{"compound": "Ca₆Si₂SO", "space_group": "No. 12", "method": "PBEsol+D3(BJ)", "formation energy [eV per atom]": -1.35}
{"compound": "Cs3RbCa4As2Sb2", "space_group": "I4mm", "method": "DFT-PBEsol", "mean electronic relative permittivity": 6.335, "long-wavelength refractive index (mean over directions)": 2.517}
{"compound": "potassium gold sulfide (KAuS₂)", "space_group": "No. 127", "method": "SCAN", "formation energy [eV per atom]": -0.77}
{"compound": "Mn-Fe-Al compound MnFeAl₂", "space_group": "No. 123", "system": "(100) plane strained biaxially by +2%, remaining dimensions unchanged", "method": "DFT-HSE06", "lowest optical phonon at the zone centre (negative if imaginary) [cm⁻¹]": 137.7}
{"compound": "ordered Sr₀.₅Ca₀.₅RhGe", "space_group": "No. 99", "method": "PET-OMat-S (machine-learned potential)", "remark": "without LO-TO splitting", "highest zone-center phonon [cm⁻¹]": 226}
{"compound": "ordered Mg₀.₆Zn₀.₄O", "space_group": "No. 139", "system": "under 3 GPa pressure", "method": "DFT-PBEsol", "calculated band gap [eV]": 2.21}
{"compound": "LiNbO3-type ZnTiO3", "space_group": "R3c", "method": "DFT-r2SCAN", "volume [Å³ per atom]": 10.3}
{"compound": "ordered W₀.₇₅Mo₀.₂₅S₀.₇₅Se₁.₂₅", "space_group": "No. 156", "system": "under 1.5 GPa pressure", "method": "HSE06+D3(BJ)", "calculated band gap [eV]": 0.78}